[r2SCAN] Zr2HfN4 (0001) surface in R-3m: specific surface energy = 0.8 J m⁻²
[r2SCAN] C14 Laves phase Ru2Zr (11-20) surface: specific surface energy = 2.4 J m⁻²
[r2SCAN+rVV10] Cs2Zn3SnTe6 in C2/c, (001) surface: specific surface energy = 0.2 J m⁻²
[PBEsol] Hf3Sc2BP3 (10-10) surface in P63/mcm: specific surface energy = 1.6 J m⁻²
[r2SCAN] ordered Ta1.25Nb0.75O3 (01-12) surface in P321: specific surface energy = 1.4 J m⁻²
[r2SCAN] Sc8Hf3TaN12 in C2/m, (101) surface: specific surface energy = 1.5 J m⁻²
[r2SCAN] VSn2Pb4SbO13 (100) surface in P21 (remark: perhaps lowered by a distortion): specific surface energy = 0.9 J m⁻²
[r2SCAN+rVV10] BeKBAs2 (110) surface in I-4m2: specific surface energy = 0.3 J m⁻²
[r2SCAN] AgLaCaSe2S (130) surface in Cmcm: specific surface energy = 0.5 J m⁻²
[r2SCAN] ReWTa2 (113) surface in Cmmm: specific surface energy = 3.4 J m⁻²
[r2SCAN] NbGa4O8 (10-1) surface in C2/m: specific surface energy = 0.9 J m⁻²
[r2SCAN] PbZrO3 in R-3, (0001) surface: specific surface energy = 0.0 J m⁻²
[r2SCAN] VKCl6 (11-1) surface in C2/c: specific surface energy = 0.1 J m⁻²
[r2SCAN] TiSi39C40 in Cm, (110) surface (remark: may be polar): specific surface energy = 3.3 J m⁻²
[r2SCAN+rVV10] CaFe2O4-type Co2CaO4 (101) surface, ISPIN = 1: specific surface energy = 2.4 J m⁻²
[r2SCAN] YTiTaO6 (yttrium titanium tantalate) in P-3, (01-12) facet: specific surface energy = 0.9 J m⁻²
[r2SCAN] ReCs3O5 (010) surface in P212121: specific surface energy = 0.2 J m⁻²
[r2SCAN] ScMgLiTeSe2 (11-20) surface in R3m: specific surface energy = 0.6 J m⁻²
[r2SCAN] Ta5Ga3C in P63/mcm, (21-30) surface: specific surface energy = 2.5 J m⁻²
[r2SCAN] Ga3Pt2 (01-11) surface in P-3m1: specific surface energy = 0.9 J m⁻²
[r2SCAN] Li3MgHf12N16 in Immm, (130) surface: specific surface energy = 1.8 J m⁻²
[r2SCAN] SnMg2N (001) surface in Pbcm: specific surface energy = 0.8 J m⁻²
[r2SCAN] HfMgCs2O4 (100) surface in I-4 (remark: may be polar): specific surface energy = 1.6 J m⁻²
[r2SCAN] pyrite iron(II) disulfide (110) surface, ISPIN = 1: specific surface energy = 1.6 J m⁻²
[r2SCAN] SnFe3 (110) surface in Pm-3m: specific surface energy = 1.6 J m⁻²
[r2SCAN] Sn2Cu3Sb (21-30) surface in P63/mmc: specific surface energy = 0.7 J m⁻²
[r2SCAN] Be2SiC2 (112) surface in P-4m2: specific surface energy = 2.0 J m⁻²
[r2SCAN+rVV10] Sb2Te3 (antimony(III) telluride) in C2/m, (40-1) facet: specific surface energy = 0.3 J m⁻²
[r2SCAN] Sc2GeN (10-11) surface in P63/mmc: specific surface energy = 1.5 J m⁻²
[r2SCAN] Ca2Mg2Zn15 in R-3m, (01-12) surface: specific surface energy = 1.0 J m⁻²
[r2SCAN+rVV10] TlCs2Sb7 (011) surface in P-1 (remark: perhaps lowered by a distortion): specific surface energy = 0.2 J m⁻²
[r2SCAN] RhMgSm4 (100) surface in F-43m: specific surface energy = 1.1 J m⁻²